HSE06 run on magnesium scandium vanadium oxide (MgSc2VO6) in P1 finished: a-axis length = 5.145 Å, length of lattice vector b = 5.188 Å, lattice parameter c = 5.488 Å
HSE06 run on ordered CdS0.6Te0.4 in Imm2 finished: theoretical band-gap energy = 1.1 eV [measured: CdS0.6Te0.4 (alloy): optical gap = 1.54 eV (film, direct allowed transition, Tauc plot)]
r²SCAN+D4 run on ordered In0.75Ga0.25As(11-20) surface in P3m1, 6.3 Å film finished: γ_surf = 0.6 J/m^2
r²SCAN run on lead osmium oxide (PbOsO3) in I41/amd, neutral Os vacancy (VOs), 40-atom cell, from the pure elements (remark: doubtful) finished: formation energy = 2.6 eV
r²SCAN+D3(BJ) run on ordered Zr0.25Ti0.75Se2 in R-3m finished: ΔHf = -1.3 eV/atom
AM05 run on MgC2O4 in P21/c, neutral O vacancy (VO) (3-fold site), 28-atom cell finished: theoretical max. energy gap near EF = 2.008 eV, theoretical highest occupied to lowest unoccupied eigenvalue gap = 1.647 eV
GAM run on scandium zirconium aluminum carbide (Sc2ZrAlC) in P4/mmm finished: density of states within about 0.4 eV of the Fermi energy = 0.423 states/eV per atom, G_Hill = 99.33 GPa, Young's modulus (Voigt–Reuss–Hill average) = 233.9 GPa, stiffness matrix element C11 = 251.7 GPa, stiffness matrix element C12 = 47.68 GPa, stiffness matrix element C13 = 50.49 GPa
r²SCAN run on Pd9AgZn2 in P4/mmm, neutral Ag-on-Zn antisite, 48-atom cell finished: density of states within about 0.4 eV of the Fermi energy = 0.822 states/eV per atom
PBEsol run on zinc cadmium telluride (Zn2CdTe3) in Cmc21, (1 0 0)-oriented surface, 19.7 Å film finished: VBM depth below vacuum = 5.2 eV
TM run on CsMgBi intermetallic in P4/nmm, (1 0 0)-oriented surface, 12.5 Å film finished: VBM depth below vacuum = 3.1 eV
MACE-MPA-0 (machine-learned potential) run on InAu2SnBi in C2/m finished: bulk modulus = 51 GPa
r²SCAN run on ordered Mg0.25Cd0.25Zn0.5Se(0 1 0) surface in Cm, 8.2 Å film finished: VBM depth below vacuum = 6.1 eV